Simulation summary

Sn3Ge3N8 (space group R3) | DFT-PBEsol | D_calc: 6.246 g/cm3 | average nearest-neighbor distance: 1.902 Å | cell length c: 6.244 Å | ⟨d_NN⟩ (Sn site, 4-fold coordination): 2.019 Å